Simulation summary

Formula; Symmetry; System; Theory; Defect formation energy [eV]
Hf2SnGeO8; Cmm2, no. 35; neutral Sn-on-Ge antisite defect (Sn_Ge), 48-atom simulation cell, with respect to the elemental phases; hybrid DFT (HSE06); -0.17